crystal & space group & case & experimental value & theory & remark & result \\
\hline
Co4GeSi3 & R3 & uniaxial strain ∥ [0001]: +1.5% & - & GFN1-xTB (tight binding) & - & strain-induced change in total energy 1.203 meV/atom; stress along the uniaxial loading direction (positive for tension) 2.276 GPa \\
TaNb3 & Fm-3m & +2% equibiaxial strain in (001), other strain components zero & - & GGA-PBEsol & - & DOS within ~0.2 eV of E_F 1.511 states/eV per atom; mean Fermi velocity ⟨v_F⟩ 5.164 10⁵ m/s; strain-induced change in total energy 16.58 meV/atom; average of the two in-plane principal stresses (tension taken as positive) 7.764 GPa \\
Ge2BiSb3S8 & C222 & - & - & MACE-MPA-0 (machine-learned potential) & without LO-TO splitting & maximum zone-center phonon frequency (no LO-TO splitting) 263 1/cm \\
Ti4AlSiC2 & Pm & at a pressure of 10 GPa & - & GGA-PBEsol & - & DOS within ~0.2 eV of E_F 0.409 states/eV per atom \\
K2NaFe2F7 & Ccce & - & - & PBE+U & - & highest spin moment of any atom 3.770 Bohr magnetons \\
InGaAs2 & R-3m & - & - & GGA-PBE & - & volume 22 Å³/atom \\
MgZn4O5 & R3m & (0001)-plane biaxial strain: +4.5% & - & GGA-PBE & - & ε_⊥ (normal to the (0001) plane) -3.194 % \\
layered hexagonal AlN & - & at a pressure of 10 GPa & AlN (4-coordinated, P63mc) at ambient pressure: bulk modulus 194 GPa & PW91 & - & bulk modulus 249 GPa \\
CrZn2Te3 & Imm2 & at a pressure of 6 GPa & - & GGA-PBEsol & - & total magnetic moment per atom 0.7 μB per atom \\
Lu2O3 & R-3 & - & Lu2O3 (Mn2O3 type, Ia-3): Poisson's ratio 0.287 (polycrystal, 293 K, 96% dense, resonance), longitudinal speed of sound 5.073 km/s (polycrystal, 293 K, 96% dense, resonance), transverse speed of sound 2.772 km/s (polycrystal, 293 K, 96% dense, resonance), Debye temperature 376.1 K (polycrystal, 293 K, from elastic constants, 96% dense) & CHGNet 0.3.0 (machine-learned potential) & - & elastic constant C44 52.34 GPa; Poisson's ratio (Voigt–Reuss–Hill average) 0.273; isotropic aggregate V_P 4.717 km/s; v_t (polycrystal) 2.638 km/s; Debye temperature from elastic constants 358.9 K \\
Ag5PS4Cl2 & Amm2 & +1.6% equibiaxial strain in (010), other strain components zero & - & GGA-PBE & - & m_h* (harmonic average over directions) 1.491 m0; strain-induced change in total energy 2.561 meV/atom; average of the two in-plane principal stresses (tension taken as positive) 1.217 GPa \\
berlinite-type GaPO4 & - & +4.5% shear, axes [1-100] and [0001] & - & GGA-PBE & - & mean NN distance 1.595 Å; min. Ga–1NN distance 1.836 Å; longest Ga bond length in the first coordination shell 1.853 Å \\